Within r²SCAN, Te substituting for S (site 2 of 3) in Sr2SiS4 [P21/m] (1 in 16) is found to have a substitutional energy of 1.3 eV.